Computed values

With r2SCAN, we obtain for cubic HfNiIrAl (space group F4̄3m, #216) a mean Bader charge (Hf) of 1.70 e, a mean Bader charge (Ni) of -0.64 e, a mean Bader charge (Ir) of -2.84 e and a mean Bader charge (Al) of 1.78 e. With r2SCAN, we obtain for monoclinic Ca₈Ag₂In (space group Cm, #8) a mean Bader charge (Ca) of 1.16 e, a mean Bader charge (Ag) of -3.07 e and a mean Bader charge (In) of -3.14 e.